| Compound | Symmetry | Case | Theory | Remark | Result |
|---|---|---|---|---|---|
| Rh3Cu | I4/mmm, tetragonal | neutral missing Rh atom (VRh) (site 1 of 2), 32-atom supercell, Cu-rich conditions | MACE-MPA-0 (machine-learned potential) | - | formation energy 2.00 eV |
| Ga2B2P3Sb | P1, triclinic | Se substituting for P (SeP) (site 2 of 6), 1 in every 12 substituted | DFT (LDA) | doubtful: it includes the strain energy of another functional's geometry | substitution energy 0.97 eV |
| CrNi5 | P4/mmm | - | DFT-r2SCAN | doubtful | net magnetic moment μ 0.61 μB/atom |
| MgCd4Se2Te3 | R3m | (11-20) surface, 4.5 Å film | BEEF-vdW | doubtful: it includes the strain energy of another functional's geometry | surface energy 0.24 J m-2 |
| kotulskite (PdTe) | - | (10-10) surface plane, film thickness 3.6 Å | DFT (LDA) | - | near-Fermi-level density of states (DOS, window half-width ≈ 0.2 eV) 0.600 states/eV per atom |
| La3VAlS7 | P63, hexagonal | - | r2SCAN+rVV10 | not the ground state | maximum site-projected spin moment 2.440 μ_B |
| Ga8Se3S5 | P1 | neutral Ga vacancy (site 3 of 8), 32-atom cell | r2SCAN+D3(BJ) | - | average outward displacement of the defect's nearest neighbors -0.267 Å; maximum host-atom displacement 1.329 Å |
| ZrCo3Si2 | P6/mmm, hexagonal | neutral antisite Co on the Zr sublattice (CoZr), 36-site supercell, all Δμ = 0 relative to the elemental phases | DFT-PBEsol | - | formation energy 3.69 eV |
| Ga4Se3S | C2/m, monoclinic | atomically thin sheet, 1-layer | rVV10 | doubtful | electron affinity χ 4.24 eV |
| Ba2AgSi | R3m, rhombohedral | (11-20) surface plane, film thickness 9.1 Å | DFT-PBEsol | - | surface energy 0.57 J m-2 |
| Mn2Co | I41/amd, tetragonal | (001) surface plane, film thickness 20.8 Å | DFT-PBEsol | not the ground state; doubtful | near-Fermi-level density of states (DOS, window half-width ≈ 0.2 eV) 0.992 states/eV per atom; spin polarization ratio near the Fermi energy 6.60 %; maximum site-projected spin moment 3.191 μ_B |
| Ba2CaAu | R3m | (11-20) surface, 6.7 Å film | DFT-PBEsol | - | E_vac − E_F 2.59 eV |